The band of the Mo-Cl stretch of Cl bonded to Mo (mixed with the skeletal bend at Hf bonded to seven O; 2 modes per cell) at the reacting site after the step O-H* + MoO2Cl2 → O-MoO2Cl* + HCl on hydroxylated monoclinic HfO2(-111), with 2.3 terminal OH and 2.3 bridging OH per nm² (1.3 nm² cell) was studied in r²SCAN+rVV10 (remark: the product may have lower forms), where its average length of the stretching bonds equals 2.270 Å and its Cartesian force constant of the bonded pair projected onto the bond axis equals 13.7 eV/Å².
Within r2SCAN, an ordered alloy with Sb on 1 of 16 Si sites in Si (space group Fd-3m) (neutral Si15Sb cell of symmetry F-43m, in tension along [111], other stresses relaxed) is found to have a stored elastic energy at 15% elongation of 186.9 meV/atom, a stored elastic energy at 16.2% elongation of 211.6 meV/atom, a stored elastic energy at 17.5% elongation of 238.3 meV/atom and a stored elastic energy at 20% elongation of 289.1 meV/atom.
the aqueous cleavage of the Nb-O bond of NbO(OH)2-ONbO(OH)2 (a cluster model of Nb2O5) by HCl (3 further explicit waters, etchant at 1 mol/L, its parts already together, a path on which the metal first binds the new group) was studied in r²SCAN-D4/SMD//B3LYP-D4 (remark: this method missed its lab check; the change with temperature is unreliable; the metal has fewer neighbors than in many solids, so may react far more easily than its film; the metal may hold too few waters; ωB97M-V's barriers on metals are below measured ones; forms with a further bridge, which can be much lower, were left out), where its log10(k_Eyring/s⁻¹) per bond at 80 °C with 1 mol/L pre-associated etchant equals 5.1.
SiI(ads) on the mixed Si–Ti termination of C54-TiSi2(131) (unit cell edges a < b < c) was studied in optB88-vdW//rev-vdW-DF2 (remark: the same calculation in rev-vdW-DF2 missed its lab check; the surface itself rearranges; some starts fell apart, so it may be short-lived), where its formation energy referenced to gas-phase SiH4, HI and H2 equals -1.70 eV.
Within optB88-vdW//rev-vdW-DF2, NiSi2(s) formation via Ni(CO)4(g) + 2 SiH3N(CH3)2(g) → NiSi2(s) + 2 CH3NCH2(g) + 4 CO(g) + 4 H2(g) (remark: this method missed its lab check, putting depositions too far uphill) is found to have a reaction energy (electronic) of 4.58 eV, a thermodynamic driving force as ΔG of reaction at 200 °C, each gas at 1 bar of -0.31 eV, a thermodynamic driving force as ΔG of reaction at 300 °C, each gas at 1 bar of -1.19 eV and a thermodynamic driving force as ΔG of reaction at 400 °C, each gas at 1 bar of -2.07 eV.
Within HSE06 on r²SCAN+rVV10 geometries, 2H-phase WS2 (P63/mmc) with 4.17% V-for-W substitution (dopant concentration 7.7×10²⁰ cm⁻³) (layered bulk crystal, periodic neutral dopants, pristine r2SCAN+rVV10 cell, no SOC) (remark: this method missed its lab check) is found to have a m_opt (pristine host, rigid-band model, equal hole density) of 0.740 mₑ and an unscreened plasma energy E_p for an equal density of holes in the frozen band structure of the undoped crystal of 1.19 eV.
a single aluminum atom adsorbed on the Al/Li-terminated (111) facet of Al3Li in the L12 phase (outermost atoms shifted to the lowest-energy configuration found without enlarging the as-cut cell) was studied in PBEsol + transition-state theory with r²SCAN vibrations (remark: the same calculation in r2SCAN missed its lab check on pure metals' adatoms; its lowest form is Al on Li's site plus Li adatom; this form of the face wouldn't be stable in equilibrium), where its base-10 logarithm of the defect diffusion coefficient (cm²/s) parallel to [10-1] at 300 °C equals -11.8, its log10 of the surface-layer thickness–diffusivity product for mass transport (δD, cm^3 s^-1), 100 °C, along [10-1], at exact stoichiometry equals -29.2, its log10 of the surface-layer thickness–diffusivity product for mass transport (δD, cm^3 s^-1), 300 °C, along [10-1], at exact stoichiometry equals -22.3 and its log10 of the surface-layer thickness–diffusivity product for mass transport (δD, cm^3 s^-1), 400 °C, along [10-1], at exact stoichiometry equals -20.4.
oxygen atom transfer from adsorbed RuO(Me-amd) to the Ru(0001) surface leaving adsorbed Ru(Me-amd) (Me-amd: N,N'-dimethylacetamidinate) was studied in RPBE//rev-vdW-DF2, where its activation energy (E_a) relative to the adsorbed reactant state equals 0.58 eV.